Calculations on gaseous InOCl (name: chlorooxoindium) with ωB97M-V//ωB97X-D3(BJ) yield an In-centred 5s character of the orbital holding the additional electron in the structurally relaxed anion of 48 %, an In-centred 5p character of the orbital holding the additional electron in the structurally relaxed anion of 17 %, a Cl-centred 3p character of the orbital holding the additional electron in the structurally relaxed anion of 16 %, an O-centred 2p character of the orbital holding the additional electron in the structurally relaxed anion of 11 %, a share of the attached electron's orbital in the relaxed anion not accounted for by the isolated atoms' occupied shells of 6 % and a r_rms (added-electron orbital, anion at its optimized geometry) of 2.0 Å.
Calculations on an ordered monolayer of the alcohol C8H18O (R-OH → RO* + ½ H2, R = octyl) on bare Cu(111) (3.64 molecules per nm², 1 per cell) with rev-vdW-DF2 (remark: this kind of calculation missed its lab check; such tilts were far too large) yield a chain tilt angle from the surface normal of 48 °.
Calculations on the point defect Rh_{W} in 2H-WS2 (P63/mmc, No. 194) with HSE (remark: less sure for a partly filled d or f shell; a charge may not be stable; a lower state may be missing) yield an ε(-1/-2) − Ev of 1.55 eV and an Ec − ε(-1/-2) of 0.04 eV.
Calculations on the gas-phase dissociative ionization e⁻ + triaz → (CH3)2CHNN⁺ (as loosely held pieces) + NiPr + 2 e⁻ (parent molecule: the neutral radical of the 1,3-diisopropyltriazenido ligand) with r²SCAN-D4//ωB97X-D3(BJ) (remark: not checked against measurements) yield a thermochemical threshold at 0 K of 8.42 eV.
With ωB97M-V/SMD//B3LYP-D4, we obtain for the aqueous cleavage of the Si-O bond of Si(OH)2F-OSi(OH)3 (a cluster model of SiO2) by F⁻ (3 further explicit waters, etchant at 1 mol/L, associative path) (remark: this method missed its lab check; the change with temperature is unreliable) an activation free energy at 80 °C (largest rise from the reactants or any earlier minimum) of 65.7 kJ/mol and a log10(k_Eyring/s⁻¹) per bond at 80 °C with 1 mol/L etchant of 3.1.
With rev-vdW-DF2, we obtain for MoCp(CO)2(NO) adsorbed on Mo(111) a Mo-H bond length of the adsorbed species of 2.17 Å, a largest C-O bond length inside the adsorbate of 1.31 Å, a Mo-N bond length of the adsorbed species of 2.13 Å and a N-O bond length of the adsorbed species of 1.41 Å.
Calculations on Sc-doped ZnO (P63mc, 2.78% of Zn sites substituted, 1.2×10²¹ cm⁻³) (periodic array of neutral dopants, at the undoped r2SCAN lattice, no spin-orbit coupling) with r²SCAN (remark: the same calculation in HSE06 missed its lab check) yield a Burstein–Moss shift ΔEBM (undoped host, rigid bands, same electron concentration) of 1.353 eV, an optical effective mass m*_opt from rigidly filling the undoped host's conduction band with as many electrons of 0.470 m0 and an unscreened free-carrier plasma energy from rigid filling of the undoped host's conduction bands to the same electron concentration of 1.86 eV.
Calculations on the gas-phase ion-pair formation e⁻ + AlMe(NiPr2) → AlMe⁺ + NiPr2⁻ + e⁻ with B2GP-PLYP-D3(BJ)//ωB97X-D3(BJ) (remark: not checked against measurements) yield a thermochemical threshold at 0 K of 9.30 eV.